When a sheet of TaWS4 (Cm) (1 layer) is calculated with optB88-vdW, the vacuum work function is 6.08 eV.
When a (1 1 0) slab of B2 CdSm (5.4 Å thick film) is calculated with PBEsol, the vacuum work function is 3.02 eV.
When Bi incorporated on the Sn sublattice (BiSn) in a sheet of SnSb2Te4 (at an equibiaxial in-plane strain of +1%, 1 of every 4 replaced) is calculated with PBEsol, the vacuum work function is 4.15 eV.
We ran r2SCAN on a (0 0 1) slab of NiPdSi2 (P2_1/m, monoclinic) (5.9 Å thick film) and found that its vacuum work function is 4.64 eV.
We ran PBEsol on a (0 1 0) slab of Sn2CuAu (Pnnm, orthorhombic) (10.9 Å thick film) and found that its vacuum work function is 4.44 eV.
We ran WC on a neutral S vacancy (VS) in a sheet of niobium(IV) sulfide (NbS2) (36-atom supercell) and found that its vacuum work function is 5.93 eV.
We ran vdW-DF2 on an atomically thin sheet of Sn3SiGeC3 (P3m1, trigonal) (1L nanosheet) (remark: doubtful) and found that its vacuum work function is 4.06 eV.
We ran PBE on an atomically thin sheet of SnTiSe4 (P2/m, monoclinic) (1L nanosheet) and found that its vacuum work function is 5.64 eV.